Computed values

Formula  Case  Method  Remark  Result
pristine (100) surface of TiN  reaction SiMe2(C2H4CF3)(NMe2) → SiMe2(C2H4CF3)* + NMe2* (SiMe2(C2H4CF3)(NMe2) = (dimethylamino)dimethyl(3,3,3-trifluoropropyl)silane), A = 1.16 nm² per cell  optB88-vdW//r2SCAN+rVV10  not checked against measurements  energy change of reaction from isolated reactants to adsorbed products -0.56 eV
Si(100)-2×1 fully covered by H–Si–Si–NH₂ dimers with the same orientation along the row  reaction Ru(tmm)(CO)3 → Ru(tmm)(CO)2* + CO (Ru(tmm)(CO)3 = tricarbonyl(trimethylenemethane)ruthenium), A = 1.18 nm² per cell  rev-vdW-DF2//r2SCAN+rVV10  not checked against measurements  energy change of reaction from isolated reactants to adsorbed products 0.47 eV; overall energy change of reaction from isolated reactants to isolated products 0.65 eV; desorption energy E_des of the gas-phase product 0.18 eV
bare Ru(0001)  reaction Ru(tmm)(CO)3 → Ru(tmm)(CO)2* + CO* (Ru(tmm)(CO)3 = tricarbonyl(trimethylenemethane)ruthenium) at a full inhibitor layer of (tert-butyl)(dimethylamino)dimethylsilane (bound by SiMe2(tBu)(NMe2) → SiC8H20N* + ½ H2; 1.9 per nm²), 1.57 nm² cell  rev-vdW-DF2//r2SCAN+rVV10  not checked against measurements; the inhibitors move aside, over an unknown barrier  energy change of reaction from isolated reactants to adsorbed products -1.56 eV
bare Co(0001)  reaction Ru(acac)3 → Ru(acac)2* + acac* (Ru(acac)3 = tris(acetylacetonato)ruthenium), 1.47 nm² cell  RPBE//r2SCAN+rVV10  not checked against measurements  energy change from isolated reactants to adsorbed products, surface annealed 2.03 eV